Relaxed structures from a DFT study of interstitial H near the interface of orthorhombic HfO2(100) on amorphous Al2O3

They can include metastable forms and reference structures, such as a clean host or a free molecule. Learned potentials proposed many of the starting structures, and made any amorphous part.

A periodic cell (Al54HHf50O181, net moment 1 μB), relaxed in r2SCAN:
286
Lattice="11.2608 0 0 0.0512 11.2991 0 0 0 24.4026" pbc="T T T"
O 7.086 3.957 0.039
O 6.177 1.583 0.094
O 3.597 8.154 0.089
O 7.446 8.709 0.144
O 4.493 10.736 0.081
O 1.385 3.41 0.155
O 4.663 4.463 0.227
O 8.576 6.121 0.171
O 10.037 10.065 0.367
O 8.936 2.182 0.492
O 11.078 6.465 0.531
O 1.814 10.968 0.528
Hf 6.406 11.045 0.932
Hf 4.119 6.37 1.037
Hf 1.9 1.674 1.124
Hf 8.82 4.25 1.143
Hf 11.039 8.342 1.206
Hf 1.058 5.061 1.411
Hf 3.236 9.7 1.434
Hf 9.838 0.63 1.55
Hf 5.513 3.026 1.453
Hf 7.512 7.208 1.519
O 3.764 1.789 1.815
O 8.144 10.902 1.982
O 10.599 3.995 2.057
O 1.523 8.55 2.05
O 5.903 6.145 2.217
O 9.418 7.91 2.424
O 5.082 10.164 2.439
O 0.441 1.138 2.486
O 7.297 3.399 2.543
O 2.798 5.619 2.512
O 6.047 1.192 2.685
O 3.848 7.948 2.666
O 1.64 3.377 2.761
O 8.337 5.647 2.79
O 10.549 10.234 2.827
O 0.376 6.309 3.125
O 2.667 10.849 3.142
O 9.38 1.748 3.23
O 4.882 3.918 3.222
O 7.079 8.507 3.167
Hf 4.343 0.62 3.708
Hf 2.087 7.379 3.745
Hf 8.793 9.627 3.704
Hf 11.129 2.874 3.763
Hf 6.568 5.104 3.852
Hf 5.25 8.592 4.033
Hf 7.532 1.829 4.054
Hf 3.072 4.072 4.114
Hf 9.848 6.333 4.083
Hf 0.82 10.835 4.091
O 3.178 1.996 4.615
O 0.861 8.783 4.603
O 7.681 11.048 4.64
O 9.969 4.29 4.652
O 5.414 6.59 4.663
O 0.16 1.273 5.117
O 2.392 5.798 5.119
O 9.161 8.074 5.113
O 4.733 10.344 5.112
O 6.93 3.523 5.164
O 5.772 1.322 5.34
O 3.368 8.105 5.252
O 1.316 3.516 5.386
O 8.071 5.783 5.372
O 10.311 10.332 5.402
O 8.786 1.993 5.836
O 4.353 4.31 5.828
O 11.054 6.529 5.839
O 2.099 11.016 5.825
O 6.647 8.816 5.896
H 5.712 8.469 6.287
Hf 1.965 1.754 6.377
Hf 8.735 4.034 6.39
Hf 4.223 6.429 6.374
Hf 10.992 8.6 6.373
Hf 6.508 10.956 6.399
Hf 9.963 0.606 6.716
Hf 5.475 2.899 6.725
Hf 0.994 5.114 6.714
Hf 3.313 9.612 6.717
Hf 7.865 7.31 6.766
O 3.788 1.695 7.279
O 10.553 3.929 7.283
O 6.088 6.235 7.252
O 1.532 8.524 7.283
O 8.3 10.768 7.313
O 0.492 1.102 7.721
O 2.764 5.644 7.705
O 7.26 3.408 7.753
O 9.572 7.905 7.793
O 5.108 10.159 7.787
O 6.153 1.148 7.997
O 1.632 3.366 8.024
O 8.467 5.629 7.975
O 3.869 7.924 8.011
O 10.634 10.159 7.998
O 9.393 1.746 8.484
O 4.914 3.95 8.493
O 0.412 6.212 8.466
O 7.202 8.434 8.478
O 2.729 10.742 8.484
Hf 4.392 0.572 9.018
Hf 11.093 2.846 9.022
Hf 6.612 5.136 8.991
Hf 2.12 7.345 8.997
Hf 8.85 9.675 9.062
Hf 3.103 4.005 9.341
Hf 0.861 10.764 9.273
Hf 7.594 1.843 9.41
Hf 9.888 6.357 9.373
Hf 5.399 8.535 9.393
O 5.355 6.493 9.818
O 3.195 1.946 9.905
O 0.935 8.753 9.904
O 10.038 4.321 9.988
O 7.699 11.108 9.954
O 2.441 5.716 10.238
O 0.206 1.187 10.278
O 6.977 3.575 10.353
O 9.277 8.091 10.418
O 8.039 5.856 10.521
O 4.736 10.303 10.485
O 3.521 8.03 10.646
O 10.282 10.389 10.598
O 5.726 1.333 10.671
O 1.316 3.459 10.696
O 6.737 8.848 11.014
O 8.848 2.016 11.161
O 4.34 4.226 11.209
O 11.083 6.578 11.193
O 2.104 10.871 11.169
Hf 1.889 1.552 11.488
Hf 8.604 4.146 11.634
Hf 4.096 6.259 11.609
Hf 11.026 8.718 11.632
Hf 6.502 10.821 11.676
Hf 0.817 5.017 11.894
Hf 7.86 7.385 11.946
Hf 9.985 0.608 12.139
Hf 3.397 9.514 12.088
Hf 5.345 2.742 12.171
O 5.898 6.775 12.334
O 10.412 4.077 12.644
O 3.424 1.95 12.716
O 2.378 5.892 12.722
O 8.406 10.627 12.661
O 1.504 8.498 12.764
O 0.42 1.616 12.903
O 7.104 3.394 12.949
O 8.326 5.685 13.081
O 9.659 8.056 13.104
O 11.067 10.308 13.086
O 6.119 0.935 13.169
O 5.207 9.792 13.164
O 3.818 7.689 13.403
O 7.373 8.217 13.82
O 9.409 1.924 13.9
Al 10.944 2.938 13.931
O 1.379 3.851 13.871
Al 5.62 7.75 13.879
O 2.862 10.418 13.87
Al 2.115 7.137 14.022
Al 8.657 9.477 14.048
Al 2.902 2.87 14.143
O 4.425 3.768 14.101
Al 1.196 9.888 14.168
Al 7.909 2.71 14.34
O 0.329 6.332 14.431
Al 7.679 5.71 14.724
Al 10.16 7.327 14.712
Al 6.38 0.341 14.797
O 5.927 6.051 14.786
Al 4.206 9.926 14.975
Al 4.477 5.131 15.176
O 7.763 10.524 15.227
O 2.766 5.792 15.336
O 1.582 8.397 15.266
O 8.09 4.116 15.405
Al 0.985 4.93 15.378
O 10.009 9.021 15.374
O 6.961 1.822 15.472
O 2.342 2.112 15.529
O 5.246 8.494 15.465
O 10.79 3.828 15.573
O 0.769 10.955 15.603
O 8.907 6.577 15.715
O 5 0.002 15.772
Al 1.649 0.913 16.487
O 3.223 9.93 16.494
Al 10.976 9.938 16.561
Al 9.362 3.959 16.652
O 4.435 4.85 16.93
Al 2.213 8.623 16.922
Al 8.177 10.267 16.924
Al 6.089 8.113 16.974
Al 7.296 1.986 17.164
O 1.165 5.222 17.199
O 9.044 2.309 17.277
O 7.826 8.596 17.294
Al 2.923 5.651 17.441
O 6.628 6.43 17.409
O 9.773 10.855 17.425
Al 4.333 10.98 17.46
Al 8.534 6.863 17.631
O 7.252 0.293 17.719
O 0.459 1.393 17.73
O 3.105 7.372 17.737
O 2.792 0.671 17.834
O 0.732 9.165 17.792
O 6.419 3.199 17.92
Al 5.918 4.839 17.897
O 5.328 9.398 17.888
O 8.976 5.065 17.974
Al 10.062 1.18 18.224
O 10.293 7.159 18.223
Al 0.217 5.854 18.566
O 5.032 0.272 19.006
Al 1.638 1.119 19.144
O 3.106 5.354 19.269
Al 0.044 8.335 19.278
Al 6.879 0.116 19.438
O 1.217 7.003 19.459
Al 4.986 9.238 19.579
O 1.667 2.872 19.712
O 5.822 4.945 19.66
O 7.952 6.803 19.706
Al 3.056 7.242 19.727
O 10.158 2.142 19.762
O 10.814 4.764 19.779
O 4.976 7.493 19.841
O 3.206 9.204 19.811
Al 9.005 5.146 19.948
O 0.524 11.17 19.944
O 8.758 0.201 19.959
O 9.782 8.89 20.122
Al 3.046 3.896 20.213
O 6.781 1.628 20.349
O 4.431 2.839 20.292
O 8.081 3.712 20.304
Al 6.276 6.462 20.324
O 6.431 9.981 20.333
Al 4.423 1.092 20.427
Al 0.086 3.226 20.399
Al 6.243 3.38 20.442
O 2.738 0.586 20.501
Al 8.566 1.994 20.617
Al 10.216 10.573 20.64
Al 2.045 10.236 20.723
O 0.815 8.936 20.957
Al 8.862 7.69 21.129
O 9.269 5.992 21.569
O 3.023 7.168 21.771
O 4.99 0.315 21.942
O 2.521 4.3 21.911
O 7.712 8.699 22.048
O 0.219 2.773 22.105
O 6.384 6.251 22.061
Al 6.312 10.276 22.082
O 6.186 3.509 22.261
O 8.705 2.068 22.385
O 0.462 6.343 22.429
Al 0.276 8.1 22.393
O 2.762 10.092 22.401
O 10.256 10.569 22.39
O 5.27 8.885 22.524
Al 2.124 5.9 22.622
Al 3.571 8.543 22.771
Al 1.797 2.991 22.893
O 9.829 7.987 22.903
Al 3.641 0.161 23.092
Al 6.546 7.769 23.105
Al 10.012 6.005 23.29
O 2.735 1.619 23.393
Al 7.25 2.482 23.369
Al 10.145 2.482 23.405
Al 6.015 4.968 23.381
Al 8.812 9.578 23.39
O 7.413 10.866 23.369
O 9.992 4.232 23.773
O 0.818 8.925 23.817
Al 0.265 10.67 23.79
O 11.116 1.124 24.218
O 5.875 6.669 24.313
O 2.41 5.83 24.35

A periodic cell (Al54HHf50O181, charge +1), relaxed in HSE06:
286
Lattice="11.2608 0 0 0.0512 11.2991 0 0 0 24.4026" pbc="T T T"
O 7.1 3.947 0.023
O 6.197 1.585 0.086
O 3.615 8.152 0.105
O 7.466 8.701 0.125
O 4.5 10.738 0.089
O 1.391 3.403 0.156
O 4.689 4.476 0.231
O 8.593 6.107 0.155
O 10.05 10.055 0.367
O 8.983 2.189 0.501
O 11.096 6.465 0.526
O 1.827 10.957 0.524
Hf 6.418 11.048 0.916
Hf 4.141 6.367 1.042
Hf 1.914 1.659 1.108
Hf 8.84 4.242 1.121
Hf 11.067 8.335 1.201
Hf 5.534 3.025 1.446
Hf 1.075 5.068 1.399
Hf 9.856 0.625 1.535
Hf 7.529 7.2 1.489
Hf 3.255 9.697 1.45
O 3.775 1.803 1.82
O 8.158 10.912 1.971
O 10.61 4.038 2.072
O 1.547 8.56 2.065
O 5.914 6.165 2.223
O 9.439 7.909 2.406
O 0.446 1.149 2.477
O 7.308 3.408 2.536
O 2.81 5.631 2.506
O 5.101 10.179 2.455
O 6.06 1.208 2.68
O 3.867 7.969 2.717
O 1.643 3.385 2.756
O 8.354 5.652 2.771
O 10.568 10.233 2.833
O 0.414 6.363 3.12
O 7.107 8.515 3.115
O 2.674 10.879 3.135
O 9.394 1.759 3.216
O 4.897 3.93 3.215
Hf 4.35 0.636 3.692
Hf 11.128 2.882 3.743
Hf 8.796 9.626 3.671
Hf 6.597 5.106 3.826
Hf 2.124 7.401 3.756
Hf 7.548 1.829 4.048
Hf 3.079 4.066 4.082
Hf 9.863 6.351 4.054
Hf 5.329 8.627 4.068
Hf 0.828 10.853 4.083
O 3.191 2.009 4.627
O 7.716 11.063 4.631
O 9.992 4.317 4.653
O 5.468 6.587 4.694
O 0.97 8.819 4.653
O 0.182 1.292 5.11
O 2.438 5.816 5.103
O 9.204 8.088 5.075
O 4.698 10.368 5.113
O 6.938 3.528 5.157
O 5.799 1.299 5.344
O 8.078 5.814 5.349
O 1.326 3.546 5.378
O 3.565 8.097 5.359
O 10.352 10.338 5.405
O 8.825 2.023 5.815
O 4.341 4.286 5.826
O 11.092 6.552 5.817
O 6.601 8.831 5.812
O 2.101 11.052 5.839
Hf 8.755 4.064 6.348
Hf 4.228 6.335 6.339
Hf 1.955 1.792 6.372
Hf 10.978 8.6 6.368
Hf 6.511 10.866 6.354
Hf 9.964 0.614 6.702
Hf 5.485 2.862 6.71
Hf 0.987 5.126 6.704
Hf 7.74 7.394 6.691
Hf 3.26 9.665 6.719
O 3.775 1.723 7.301
O 10.562 3.957 7.291
O 6.065 6.212 7.266
O 1.556 8.543 7.287
O 8.301 10.787 7.309
O 0.485 1.119 7.717
O 7.273 3.397 7.717
O 2.762 5.658 7.682
O 9.507 7.928 7.746
O 5.065 10.177 7.799
O 8.482 5.626 7.931
O 6.135 1.153 8.006
O 1.632 3.38 8.03
O 3.943 7.893 8.003
O 10.642 10.154 7.995
O 7.165 8.481 8.45
O 9.399 1.75 8.479
O 4.924 3.976 8.484
O 0.415 6.259 8.454
O 2.719 10.756 8.498
Hf 6.738 5.04 8.923
Hf 4.383 0.613 9.022
Hf 11.087 2.853 9.015
H 4.7 6.378 9.023
Hf 2.117 7.371 8.976
Hf 8.852 9.667 9.039
Hf 9.874 6.365 9.341
Hf 0.846 10.775 9.285
Hf 7.605 1.788 9.406
Hf 3.114 3.976 9.351
Hf 5.383 8.693 9.37
O 5.326 6.452 9.754
O 3.196 1.96 9.945
O 0.95 8.763 9.916
O 10.049 4.341 10.007
O 7.682 11.084 9.961
O 2.525 5.738 10.192
O 0.211 1.202 10.272
O 7.038 3.549 10.296
O 9.264 8.086 10.395
O 8.007 5.857 10.479
O 4.723 10.35 10.485
O 3.57 8.035 10.626
O 10.279 10.388 10.593
O 5.732 1.346 10.702
O 1.314 3.483 10.702
O 6.713 8.852 10.984
O 8.852 2 11.161
O 4.348 4.222 11.234
O 11.07 6.579 11.171
O 2.096 10.887 11.179
Hf 1.858 1.559 11.506
Hf 8.573 4.127 11.624
Hf 11.01 8.711 11.631
Hf 4.018 6.243 11.658
Hf 6.487 10.819 11.699
Hf 0.728 4.994 11.911
Hf 7.829 7.383 11.927
Hf 3.36 9.501 12.09
Hf 9.962 0.596 12.164
Hf 5.282 2.71 12.232
O 5.857 6.791 12.268
O 10.357 4.064 12.674
O 2.302 5.886 12.705
O 8.386 10.621 12.673
O 3.376 1.944 12.758
O 1.49 8.489 12.758
O 0.387 1.618 12.908
O 7.08 3.352 12.934
O 8.265 5.674 13.045
O 9.633 8.044 13.091
O 5.175 9.745 13.129
O 11.06 10.295 13.08
O 6.066 0.901 13.2
O 3.783 7.643 13.394
Al 5.59 7.753 13.846
O 7.343 8.209 13.787
O 9.386 1.903 13.909
O 1.335 3.85 13.872
O 2.848 10.388 13.878
Al 10.912 2.925 13.957
Al 2.073 7.119 14.031
O 4.381 3.761 14.118
Al 8.625 9.461 14.053
Al 2.851 2.875 14.176
Al 1.178 9.875 14.178
Al 7.891 2.699 14.341
O 0.294 6.325 14.431
Al 7.65 5.705 14.707
O 5.895 6.043 14.743
Al 10.132 7.327 14.709
Al 6.355 0.332 14.83
Al 4.176 9.907 14.997
Al 4.446 5.139 15.179
O 7.727 10.502 15.23
O 2.731 5.78 15.317
O 1.556 8.385 15.264
O 8.073 4.113 15.389
Al 0.952 4.926 15.388
O 5.226 8.48 15.447
O 9.986 9.02 15.357
O 6.945 1.816 15.477
O 2.269 2.126 15.552
O 10.762 3.821 15.583
O 0.751 10.944 15.604
O 8.873 6.577 15.692
O 5.017 11.286 15.78
Al 1.61 0.907 16.507
O 3.197 9.91 16.506
Al 10.949 9.933 16.557
Al 9.331 3.946 16.656
O 4.41 4.862 16.926
Al 2.181 8.608 16.926
Al 8.149 10.256 16.928
Al 6.069 8.106 16.963
Al 7.278 1.984 17.172
O 1.147 5.221 17.199
O 9.021 2.301 17.294
O 7.803 8.584 17.285
O 6.607 6.424 17.391
O 9.743 10.843 17.411
Al 2.898 5.643 17.462
Al 4.302 10.966 17.471
Al 8.51 6.854 17.629
O 7.225 0.288 17.714
O 3.082 7.362 17.735
O 2.766 0.661 17.836
O 0.422 1.358 17.753
O 0.7 9.152 17.782
O 6.396 3.203 17.908
Al 5.895 4.841 17.894
O 5.313 9.39 17.883
O 8.953 5.063 17.963
O 10.271 7.148 18.223
Al 10.021 1.153 18.26
Al 0.198 5.852 18.565
O 5.012 0.26 19.01
Al 1.614 1.106 19.154
O 3.088 5.347 19.276
Al 11.287 8.328 19.275
Al 6.859 0.115 19.433
O 1.202 7 19.451
Al 4.978 9.231 19.577
O 1.659 2.863 19.713
O 5.805 4.942 19.655
O 7.938 6.793 19.7
Al 3.042 7.243 19.728
O 10.152 2.148 19.775
O 10.799 4.756 19.767
O 4.965 7.487 19.839
O 3.198 9.196 19.809
O 8.773 0.212 19.918
Al 8.992 5.144 19.938
O 0.516 11.156 19.956
O 9.773 8.885 20.119
Al 3.038 3.885 20.215
O 6.781 1.624 20.346
O 4.422 2.827 20.291
O 8.065 3.713 20.298
Al 6.264 6.456 20.322
O 6.422 9.982 20.331
Al 4.403 1.081 20.43
Al 0.083 3.228 20.4
Al 6.231 3.375 20.43
O 2.722 0.574 20.505
Al 8.561 2.002 20.615
Al 10.21 10.562 20.64
Al 2.038 10.222 20.725
O 0.805 8.927 20.952
Al 8.857 7.682 21.122
O 9.27 5.989 21.555
O 3.015 7.167 21.778
O 4.979 0.308 21.943
O 2.514 4.291 21.912
O 7.711 8.696 22.035
O 0.219 2.769 22.104
O 6.377 6.252 22.059
Al 6.303 10.269 22.079
O 6.173 3.517 22.25
O 8.697 2.069 22.386
O 0.464 6.335 22.429
Al 0.274 8.09 22.386
O 2.76 10.08 22.403
O 10.242 10.555 22.389
O 5.269 8.879 22.528
Al 2.125 5.893 22.622
Al 3.57 8.535 22.781
Al 1.792 2.984 22.892
O 9.829 7.977 22.89
Al 3.634 0.148 23.096
Al 6.553 7.769 23.095
Al 7.229 2.491 23.334
Al 10.018 6 23.273
O 2.735 1.613 23.397
Al 10.15 2.477 23.399
Al 6.028 4.973 23.377
Al 8.815 9.566 23.38
O 7.405 10.853 23.366
O 10.007 4.229 23.764
O 0.82 8.916 23.809
Al 0.265 10.656 23.78
O 11.129 1.108 24.204
O 2.431 5.824 24.347
O 5.903 6.67 24.317

A periodic cell (Al54HHf50O181, net moment 1 μB), relaxed in HSE06:
286
Lattice="11.2608 0 0 0.0512 11.2991 0 0 0 24.4026" pbc="T T T"
O 7.094 3.956 0.04
O 6.186 1.596 0.088
O 3.612 8.157 0.112
O 7.484 8.683 0.117
O 4.493 10.743 0.091
O 1.386 3.407 0.159
O 4.683 4.482 0.235
O 8.592 6.104 0.164
O 10.047 10.059 0.369
O 8.96 2.191 0.497
O 11.093 6.472 0.533
O 1.819 10.965 0.529
Hf 6.402 11.069 0.935
Hf 1.905 1.668 1.121
Hf 8.833 4.246 1.139
Hf 4.135 6.373 1.054
Hf 11.059 8.343 1.216
Hf 1.07 5.073 1.413
Hf 9.849 0.632 1.546
Hf 5.529 3.035 1.457
Hf 7.523 7.2 1.5
Hf 3.247 9.703 1.459
O 3.769 1.81 1.819
O 8.151 10.911 1.964
O 10.604 4.04 2.077
O 1.541 8.563 2.075
O 5.901 6.171 2.234
O 9.427 7.912 2.406
O 0.439 1.155 2.486
O 7.301 3.413 2.549
O 2.803 5.638 2.514
O 5.09 10.189 2.457
O 6.054 1.214 2.678
O 3.857 7.975 2.721
O 1.636 3.391 2.761
O 8.335 5.656 2.78
O 10.56 10.236 2.829
O 0.406 6.359 3.131
O 7.09 8.521 3.111
O 2.664 10.887 3.135
O 9.383 1.76 3.22
O 4.889 3.932 3.221
Hf 4.345 0.643 3.702
Hf 8.78 9.636 3.668
Hf 11.12 2.893 3.767
Hf 2.116 7.405 3.77
Hf 6.577 5.114 3.851
Hf 7.54 1.841 4.068
Hf 3.075 4.062 4.101
Hf 9.852 6.338 4.07
Hf 5.319 8.618 4.083
Hf 0.821 10.86 4.093
O 3.173 2.01 4.623
O 7.698 11.068 4.622
O 9.956 4.308 4.653
O 5.436 6.587 4.712
O 0.937 8.815 4.655
O 0.165 1.298 5.116
O 2.443 5.803 5.107
O 9.174 8.097 5.068
O 4.685 10.371 5.106
O 6.924 3.536 5.173
O 5.788 1.302 5.34
O 1.313 3.559 5.385
O 8.063 5.815 5.362
O 3.537 8.11 5.361
O 10.315 10.353 5.388
O 8.803 2.029 5.827
O 4.337 4.281 5.841
O 11.031 6.548 5.82
O 6.583 8.829 5.813
O 2.087 11.062 5.828
Hf 10.895 8.623 6.348
Hf 1.945 1.803 6.386
Hf 8.728 4.078 6.396
Hf 4.194 6.342 6.393
Hf 6.497 10.868 6.366
Hf 9.941 0.623 6.714
Hf 5.484 2.861 6.735
Hf 1.008 5.168 6.734
Hf 7.714 7.385 6.708
Hf 3.281 9.696 6.719
H 1.738 7.258 6.797
O 3.775 1.69 7.284
O 10.546 3.987 7.3
O 6.038 6.23 7.262
O 1.487 8.65 7.305
O 8.289 10.768 7.299
O 0.469 1.108 7.714
O 9.493 7.921 7.744
O 7.262 3.401 7.75
O 2.839 5.526 7.781
O 5.058 10.166 7.779
O 6.141 1.136 8.001
O 1.614 3.357 8.027
O 8.413 5.649 7.968
O 3.861 7.925 7.967
O 10.61 10.157 7.991
O 9.385 1.752 8.474
O 4.93 3.904 8.51
O 0.413 6.238 8.483
O 7.157 8.472 8.456
O 2.71 10.759 8.493
Hf 4.389 0.576 9.021
Hf 11.08 2.851 9.014
Hf 6.605 5.119 8.995
Hf 2.132 7.32 9.005
Hf 8.828 9.667 9.051
Hf 9.846 6.349 9.339
Hf 0.839 10.757 9.274
Hf 7.584 1.836 9.404
Hf 3.108 3.989 9.352
Hf 5.369 8.531 9.387
O 5.345 6.49 9.817
O 3.192 1.939 9.918
O 0.956 8.745 9.904
O 10.029 4.33 9.985
O 7.699 11.108 9.958
O 0.202 1.186 10.273
O 6.992 3.57 10.347
O 2.435 5.715 10.255
O 9.27 8.083 10.393
O 8.034 5.852 10.521
O 4.731 10.297 10.483
O 3.521 8.024 10.638
O 10.285 10.375 10.592
O 5.726 1.328 10.68
O 1.31 3.46 10.692
O 6.736 8.846 10.997
O 8.853 2.014 11.152
O 4.344 4.226 11.217
O 11.069 6.579 11.182
O 2.097 10.873 11.174
Hf 1.876 1.552 11.486
Hf 8.601 4.136 11.631
Hf 4.091 6.255 11.616
Hf 11.024 8.702 11.621
Hf 6.497 10.81 11.674
Hf 0.809 5.027 11.884
Hf 7.848 7.381 11.941
Hf 9.98 0.604 12.138
Hf 3.382 9.508 12.09
Hf 5.328 2.726 12.187
O 5.89 6.785 12.334
O 10.411 4.086 12.638
O 3.405 1.96 12.723
O 2.368 5.892 12.725
O 8.4 10.627 12.664
O 1.498 8.495 12.764
O 0.405 1.621 12.898
O 7.095 3.378 12.945
O 8.308 5.68 13.075
O 9.649 8.053 13.095
O 11.064 10.3 13.08
O 6.101 0.919 13.174
O 5.197 9.776 13.158
O 3.81 7.684 13.401
O 7.369 8.215 13.814
O 9.404 1.934 13.891
Al 10.936 2.948 13.924
O 1.369 3.853 13.878
Al 5.614 7.758 13.874
O 2.858 10.405 13.872
Al 2.108 7.134 14.025
Al 8.653 9.473 14.045
O 4.41 3.766 14.113
Al 2.886 2.873 14.154
Al 1.19 9.879 14.166
Al 7.904 2.709 14.338
O 0.321 6.339 14.436
Al 7.667 5.712 14.717
Al 10.147 7.325 14.705
Al 6.377 0.332 14.8
O 5.916 6.051 14.783
Al 4.2 9.916 14.977
Al 4.467 5.135 15.181
O 7.76 10.516 15.229
O 2.756 5.79 15.339
O 1.58 8.394 15.265
O 8.077 4.117 15.399
Al 0.974 4.935 15.378
O 10.004 9.018 15.367
O 6.967 1.81 15.47
O 2.332 2.1 15.53
O 5.247 8.491 15.465
O 10.778 3.837 15.567
O 0.77 10.943 15.605
O 8.899 6.573 15.709
O 5.05 11.287 15.774
Al 1.652 0.9 16.489
O 3.224 9.918 16.497
Al 9.35 3.966 16.641
Al 10.974 9.928 16.558
O 4.431 4.861 16.934
Al 2.207 8.616 16.922
Al 8.178 10.266 16.924
Al 6.093 8.114 16.971
Al 7.299 1.986 17.162
O 1.16 5.219 17.2
O 9.046 2.313 17.268
O 7.827 8.595 17.294
Al 2.914 5.647 17.449
O 6.628 6.434 17.41
O 9.775 10.854 17.42
Al 4.333 10.97 17.462
Al 8.531 6.858 17.633
O 7.263 0.295 17.726
O 0.464 1.379 17.734
O 3.092 7.366 17.743
O 2.79 0.655 17.834
O 0.723 9.149 17.787
O 6.423 3.207 17.9
Al 5.917 4.843 17.896
O 5.329 9.392 17.895
O 8.972 5.064 17.968
Al 10.064 1.183 18.209
O 10.288 7.147 18.232
Al 0.212 5.846 18.569
O 5.035 0.282 18.996
Al 1.639 1.101 19.147
O 3.098 5.343 19.274
Al 0.044 8.326 19.281
Al 6.873 0.113 19.441
O 1.212 6.992 19.463
Al 4.983 9.219 19.583
O 1.666 2.854 19.719
O 5.826 4.939 19.659
O 7.952 6.793 19.71
Al 3.05 7.235 19.731
O 10.153 2.122 19.757
O 10.81 4.743 19.768
O 4.973 7.478 19.846
O 3.207 9.19 19.815
Al 9.004 5.14 19.944
O 8.746 0.189 19.983
O 0.529 11.156 19.952
O 9.789 8.883 20.124
Al 3.041 3.886 20.22
O 4.429 2.834 20.303
O 8.083 3.703 20.302
Al 6.279 6.455 20.328
O 6.408 9.986 20.339
Al 4.426 1.085 20.427
O 6.776 1.628 20.352
Al 0.082 3.208 20.395
Al 6.244 3.378 20.447
O 2.744 0.568 20.498
Al 8.562 1.983 20.619
Al 10.216 10.565 20.643
Al 2.049 10.222 20.728
O 0.819 8.926 20.958
Al 8.869 7.683 21.13
O 9.281 5.986 21.561
O 3.024 7.165 21.787
O 4.984 0.313 21.949
O 2.51 4.294 21.915
O 7.715 8.7 22.032
O 0.214 2.764 22.102
O 6.387 6.252 22.065
Al 6.305 10.272 22.089
O 6.189 3.522 22.263
O 8.701 2.07 22.39
O 0.467 6.342 22.437
Al 0.277 8.097 22.395
O 2.767 10.082 22.405
O 10.26 10.556 22.393
O 5.274 8.878 22.538
Al 2.127 5.896 22.631
Al 3.576 8.537 22.789
Al 1.786 2.987 22.896
O 9.83 7.98 22.89
Al 3.635 0.155 23.098
Al 6.562 7.769 23.101
Al 10.021 6.001 23.287
O 2.728 1.615 23.395
Al 7.245 2.496 23.358
Al 10.147 2.481 23.405
Al 6.028 4.977 23.389
Al 8.813 9.567 23.388
O 7.403 10.852 23.379
O 10.006 4.229 23.774
O 0.819 8.921 23.82
Al 0.265 10.662 23.791
O 11.12 1.116 24.215
O 5.898 6.673 24.321
O 2.427 5.827 24.355
